First-principles data

With DFT-PBEsol, we obtain for Y$_7$In$_2$Se$_3$ (C2/m, No. 12) (remark: doubtful: the cell and its end members may not have kept one structure) an energy of mixing from In3Se and Y3Se in the R-3m structure of -299.2 meV/atom.
Calculations on Y$_4$In$_5$Se$_3$ (C2/m, No. 12) with DFT-PBEsol (remark: doubtful: the cell and its end members may not have kept one structure) yield an energy of mixing from In3Se and Y3Se in the R-3m structure of -447.3 meV/atom.